First-principles data

HSE gives a copper-for-indium substitution in AlIn3As4 (space group No. 215) (ordered structure, atoms exchanged with the bulk elements) (remark: not checked against measurements) a defect formation enthalpy with the Fermi energy at midgap of 1.97 eV, a q minimizing the formation energy E_f(q) at E_F = E_g/2 above the VBM of -1 e, a formation energy E_f of the defect with charge -1 for a Fermi level at the top of the valence band of 2.49 eV and a formation energy E_f of the defect with charge -2 for a Fermi level at the top of the valence band of 3.16 eV.
HSE predicts that Y on C's site in 4H-SiC (space group P63mc) (on the 2a site with 4 Si neighbours at a mean 1.89 Å, with the pure elements as reservoirs) (remark: a hybrid suits this metal reservoir poorly; not checked against measurements) has a defect formation enthalpy with the Fermi energy at midgap of 9.32 eV, a q minimizing the formation energy E_f(q) at E_F = E_g/2 above the VBM of 2 e, a formation energy E_f of the defect with charge +4 for a Fermi level at the top of the valence band of 4.46 eV, a formation energy E_f of the defect with charge +3 for a Fermi level at the top of the valence band of 4.96 eV, a formation energy E_f of the defect with charge +2 for a Fermi level at the top of the valence band of 6.18 eV and a formation energy E_f of the defect with charge +1 for a Fermi level at the top of the valence band of 8.14 eV.
rev-vdW-DF2 with HSE06 band edges predicts that Cr on Si's site in GeSi3 (space group P-4m2) (an ordered alloy, on the 2g site with 2 Si + 2 Ge neighbours at a mean 2.38 Å, with the pure elements as reservoirs) (remark: not checked against measurements) has a defect formation enthalpy with the Fermi energy at midgap of 2.27 eV and a q minimizing the formation energy E_f(q) at E_F = E_g/2 above the VBM of 0.00 e.
HSE predicts that Si on Ga's site in wurtzite GaN (space group P63mc) (with the pure elements as reservoirs) (remark: not checked against measurements) has a defect formation enthalpy with the Fermi energy at midgap of -1.78 eV, a q minimizing the formation energy E_f(q) at E_F = E_g/2 above the VBM of 1 e and a formation energy E_f of the defect with charge +1 for a Fermi level at the top of the valence band of -3.39 eV.
r²SCAN with HSE06 band edges predicts that a beryllium-for-zirconium substitution in monoclinic ZrO2 (chemical potentials referenced to the elemental phases) (remark: not checked against measurements) has a defect formation enthalpy with the Fermi energy at midgap of 5.96 eV and a q minimizing the formation energy E_f(q) at E_F = E_g/2 above the VBM of -2 e.
rev-vdW-DF2 with HSE06 band edges predicts that a zirconium-for-aluminum substitution in B3 AlP (chemical potentials referenced to the elemental phases) (remark: not checked against measurements) has a defect formation enthalpy with the Fermi energy at midgap of 0.75 eV and a q minimizing the formation energy E_f(q) at E_F = E_g/2 above the VBM of 1 e.
HSE predicts that the magnesium interstitial in ferroelectric NbLiO3 (chemical potentials referenced to the elemental phases) (remark: a lower state may be missing; the guest may have taken a host atom's site; not checked against measurements) has a defect formation enthalpy with the Fermi energy at midgap of -4.13 eV, a q minimizing the formation energy E_f(q) at E_F = E_g/2 above the VBM of 2 e, a formation energy E_f of the defect with charge +2 for a Fermi level at the top of the valence band of -9.36 eV and a formation energy E_f of the defect with charge +1 for a Fermi level at the top of the valence band of -4.75 eV.
HSE predicts that a hafnium-for-germanium substitution in cristobalite-like GeSe2 (space group No. 122) (chemical potentials referenced to the elemental phases) (remark: a hybrid suits this metal reservoir poorly; not checked against measurements) has a defect formation enthalpy with the Fermi energy at midgap of -2.12 eV, a q minimizing the formation energy E_f(q) at E_F = E_g/2 above the VBM of 0.00 e, a formation energy E_f of the defect with charge 0 for a Fermi level at the top of the valence band of -2.12 eV and a formation energy E_f of the defect with charge -2 for a Fermi level at the top of the valence band of 1.53 eV.
rev-vdW-DF2 with HSE06 band edges predicts that a sulfur-for-selenium substitution in As2Se3 (space group No. 12) (Wyckoff position 4i, 3-fold coordinated by As at 2.64 Å on average, Δμ_i = 0 for all elements (elemental references)) (remark: not checked against measurements) has a defect formation enthalpy with the Fermi energy at midgap of -0.06 eV and a q minimizing the formation energy E_f(q) at E_F = E_g/2 above the VBM of 0.00 e.
rev-vdW-DF2 with HSE06 band edges gives a nickel-for-indium substitution in wurtzite InN (space group No. 186) (chemical potentials referenced to the elemental phases) (remark: an unsure finite-size correction; not checked against measurements) a defect formation enthalpy with the Fermi energy at midgap of 2.19 eV and a q minimizing the formation energy E_f(q) at E_F = E_g/2 above the VBM of 0.00 e.
r²SCAN with HSE06 band edges predicts that an iridium-for-tin substitution in cassiterite (SnO2) (chemical potentials referenced to the elemental phases) (remark: not checked against measurements) has a defect formation enthalpy with the Fermi energy at midgap of 2.75 eV and a q minimizing the formation energy E_f(q) at E_F = E_g/2 above the VBM of 1 e.
rev-vdW-DF2 with HSE06 band edges gives Gd on Al's site in CuAu-ordered GaAlAs2 (space group P-4m2) (an ordered alloy, with the pure elements as reservoirs) (remark: the guest's 4f shell is frozen; not checked against measurements) a defect formation enthalpy with the Fermi energy at midgap of 0.39 eV and a q minimizing the formation energy E_f(q) at E_F = E_g/2 above the VBM of 0.00 e.
rev-vdW-DF2 with HSE06 band edges predicts that a hydrogen-for-antimony substitution in zinc-blende InSb (chemical potentials referenced to the elemental phases) (remark: an unsure finite-size correction; not checked against measurements) has a defect formation enthalpy with the Fermi energy at midgap of 1.95 eV and a q minimizing the formation energy E_f(q) at E_F = E_g/2 above the VBM of 0.00 e.
rev-vdW-DF2 with HSE06 band edges predicts that an antimony-for-aluminum substitution in Al7BN8 (space group No. 8) (chemically ordered alloy, 4b position with a first shell of 4 N at a mean radius of 1.90 Å, each μ fixed at its elemental-phase value) (remark: not checked against measurements) has a defect formation enthalpy with the Fermi energy at midgap of 6.06 eV and a q minimizing the formation energy E_f(q) at E_F = E_g/2 above the VBM of 2 e.
HSE predicts that the magnesium interstitial in ordered inverse spinel SnZn2O4 (space group No. 91) (chemical potentials referenced to the elemental phases) (remark: a lower state may be missing; the guest may have taken a host atom's site; not checked against measurements) has a defect formation enthalpy with the Fermi energy at midgap of -3.00 eV, a q minimizing the formation energy E_f(q) at E_F = E_g/2 above the VBM of 2 e and a formation energy E_f of the defect with charge +2 for a Fermi level at the top of the valence band of -6.33 eV.
rev-vdW-DF2 with HSE06 band edges gives a fluorine-for-oxygen substitution in β-Ga2O3 (space group No. 12) (Wyckoff position 4i, 3-fold coordinated by Ga at 1.91 Å on average, Δμ_i = 0 for all elements (elemental references)) (remark: not checked against measurements) a defect formation enthalpy with the Fermi energy at midgap of -1.26 eV and a q minimizing the formation energy E_f(q) at E_F = E_g/2 above the VBM of 1 e.
HSE predicts that a chlorine-for-oxygen substitution in tetragonal TiPbO3 (Wyckoff 1b, 1 × Ti at ⟨d⟩ = 1.76 Å, all Δμ = 0 relative to the elements) (remark: not checked against measurements) has a defect formation enthalpy with the Fermi energy at midgap of 1.85 eV, a q minimizing the formation energy E_f(q) at E_F = E_g/2 above the VBM of 1 e, a formation energy E_f of the defect with charge +1 for a Fermi level at the top of the valence band of 0.28 eV and a formation energy E_f of the defect with charge 0 for a Fermi level at the top of the valence band of 2.60 eV.
HSE predicts that a nickel-for-zinc substitution in zinc-blende ZnTe (chemical potentials referenced to the elemental phases) (remark: a hybrid suits this metal reservoir poorly; not checked against measurements) has a defect formation enthalpy with the Fermi energy at midgap of 0.61 eV, a q minimizing the formation energy E_f(q) at E_F = E_g/2 above the VBM of -1 e, a formation energy E_f of the defect with charge 0 for a Fermi level at the top of the valence band of 0.79 eV and a formation energy E_f of the defect with charge -1 for a Fermi level at the top of the valence band of 1.78 eV.
HSE gives an antimony-for-phosphorus substitution in cubic InP (space group No. 216) (chemical potentials referenced to the elemental phases) (remark: not checked against measurements) a defect formation enthalpy with the Fermi energy at midgap of 0.67 eV, a q minimizing the formation energy E_f(q) at E_F = E_g/2 above the VBM of 0.00 e and a formation energy E_f of the defect with charge 0 for a Fermi level at the top of the valence band of 0.67 eV.
rev-vdW-DF2 with HSE06 band edges predicts that an arsenic-for-boron substitution in zinc-blende BN (chemical potentials referenced to the elemental phases) (remark: an unsure finite-size correction; not checked against measurements) has a defect formation enthalpy with the Fermi energy at midgap of 10.20 eV and a q minimizing the formation energy E_f(q) at E_F = E_g/2 above the VBM of 2 e.
r²SCAN with HSE06 band edges gives C on O's site in HfO2 (space group P42/nmc) (with the pure elements as reservoirs) (remark: an unsure finite-size correction; not checked against measurements) a defect formation enthalpy with the Fermi energy at midgap of 7.34 eV and a q minimizing the formation energy E_f(q) at E_F = E_g/2 above the VBM of 6 e.
rev-vdW-DF2 with HSE06 band edges predicts that a lead-for-tantalum substitution in B-Ta2O5 (chemical potentials referenced to the elemental phases) (remark: not checked against measurements) has a defect formation enthalpy with the Fermi energy at midgap of 8.08 eV and a q minimizing the formation energy E_f(q) at E_F = E_g/2 above the VBM of -1 e.
HSE gives the nitrogen interstitial in diamond (C) (chemical potentials referenced to the elemental phases) (remark: a lower state may be missing; not checked against measurements) a defect formation enthalpy with the Fermi energy at midgap of 9.79 eV, a q minimizing the formation energy E_f(q) at E_F = E_g/2 above the VBM of 0.00 e, a formation energy E_f of the defect with charge +1 for a Fermi level at the top of the valence band of 9.08 eV, a formation energy E_f of the defect with charge 0 for a Fermi level at the top of the valence band of 9.79 eV and a formation energy E_f of the defect with charge -1 for a Fermi level at the top of the valence band of 13.74 eV.
HSE predicts that an indium-for-cerium substitution in ceria (CeO2) (chemical potentials referenced to the elemental phases) (remark: a hybrid suits this metal reservoir poorly; not checked against measurements) has a defect formation enthalpy with the Fermi energy at midgap of 8.61 eV, a q minimizing the formation energy E_f(q) at E_F = E_g/2 above the VBM of -1 e, a formation energy E_f of the defect with charge +2 for a Fermi level at the top of the valence band of 6.42 eV, a formation energy E_f of the defect with charge +1 for a Fermi level at the top of the valence band of 7.44 eV and a formation energy E_f of the defect with charge -1 for a Fermi level at the top of the valence band of 10.42 eV.
r²SCAN with HSE06 band edges gives a sulfur-for-nitrogen substitution in sinoite (Si2ON2) (chemical potentials referenced to the elemental phases) (remark: not converged with the cell's size; not checked against measurements) a defect formation enthalpy with the Fermi energy at midgap of 3.78 eV and a q minimizing the formation energy E_f(q) at E_F = E_g/2 above the VBM of 1 e.
rev-vdW-DF2 with HSE06 band edges gives the phosphorus interstitial in alpha-SnO (space group No. 129) (chemical potentials referenced to the elemental phases) (remark: an unsure finite-size correction; a lower state may be missing; not checked against measurements) a defect formation enthalpy with the Fermi energy at midgap of 2.41 eV and a q minimizing the formation energy E_f(q) at E_F = E_g/2 above the VBM of -1 e.
rev-vdW-DF2 with HSE06 band edges predicts that interstitial Mg in GaAl7N8 (space group Cm) (an ordered alloy, with the pure elements as reservoirs) (remark: a lower state may be missing; not checked against measurements) has a defect formation enthalpy with the Fermi energy at midgap of 4.26 eV and a q minimizing the formation energy E_f(q) at E_F = E_g/2 above the VBM of 2 e.
HSE predicts that C on Ga's site in zinc-blende GaP (space group F-43m) (with the pure elements as reservoirs) (remark: not checked against measurements) has a defect formation enthalpy with the Fermi energy at midgap of 5.03 eV, a q minimizing the formation energy E_f(q) at E_F = E_g/2 above the VBM of 1 e, a formation energy E_f of the defect with charge +1 for a Fermi level at the top of the valence band of 3.90 eV, a formation energy E_f of the defect with charge 0 for a Fermi level at the top of the valence band of 5.08 eV and a formation energy E_f of the defect with charge -1 for a Fermi level at the top of the valence band of 6.49 eV.
r²SCAN+rVV10 with HSE06 band edges gives a rhenium-for-germanium substitution in rhombohedral GeTe (chemical potentials referenced to the elemental phases) (remark: not checked against measurements) a defect formation enthalpy with the Fermi energy at midgap of 2.62 eV and a q minimizing the formation energy E_f(q) at E_F = E_g/2 above the VBM of 0.00 e.
rev-vdW-DF2 with HSE06 band edges gives interstitial As in rhombohedral Sb2Te3 (space group R-3m) (with the pure elements as reservoirs) (remark: an unsure finite-size correction; a lower state may be missing; not checked against measurements) a defect formation enthalpy with the Fermi energy at midgap of 1.61 eV and a q minimizing the formation energy E_f(q) at E_F = E_g/2 above the VBM of -1 e.
HSE predicts that the silver interstitial in 2H-WSe2 (chemical potentials referenced to the elemental phases) (remark: a lower state may be missing; not checked against measurements) has a defect formation enthalpy with the Fermi energy at midgap of 2.18 eV, a q minimizing the formation energy E_f(q) at E_F = E_g/2 above the VBM of 1 e, a formation energy E_f of the defect with charge +1 for a Fermi level at the top of the valence band of 1.43 eV and a formation energy E_f of the defect with charge 0 for a Fermi level at the top of the valence band of 2.78 eV.
HSE gives a tantalum-for-gallium substitution in GaInZnO4 (space group No. 160) (chemical potentials referenced to the elemental phases) (remark: a hybrid suits this metal reservoir poorly; not checked against measurements) a defect formation enthalpy with the Fermi energy at midgap of -3.83 eV, a q minimizing the formation energy E_f(q) at E_F = E_g/2 above the VBM of 2 e and a formation energy E_f of the defect with charge +2 for a Fermi level at the top of the valence band of -6.87 eV.